WF<sub>6</sub>/β-Si<sub>3</sub>N<sub>4</sub>(0001) (clean surface) (coverage 0.67 per nm², reacted: split into WF4 (on N and Si) and 2 × F (on Si), 2 W-F bonds opened) was studied in r²SCAN+rVV10 (remark: the surface is metastable, as it has a lower form), where its shortest bond length between an W atom of the adsorbate and an N atom of the surface equals 1.72 Å and its shortest bond length between an F atom of the adsorbate and an Si atom of the surface equals 1.58 Å.